[HSE06] Rb3YCl6 (space group C2/c): calculated least direct gap = 6.41 eV, calculated band gap with spin-orbit coupling = 6.40 eV
[HSE06] Ag2Cd3Cl8 (space group C2/m): calculated least direct gap = 3.91 eV, calculated band gap with spin-orbit coupling = 3.84 eV
[HSE06] In3GaF6 (space group Fmmm): calculated least direct gap = 1.85 eV, calculated band gap with spin-orbit coupling = 1.81 eV
[r²SCAN+U] plutonium(III) phosphate monazite: calculated least direct gap = 1.89 eV, calculated band gap with spin-orbit coupling = 1.71 eV